the gas-phase reaction TaF4I → TaF3I + F | PBE0-D3(BJ) | DH_298 (bond dissociation enthalpy) 551.9 kJ/mol | ΔrS(298 K, 1 bar) 152 J/(mol K)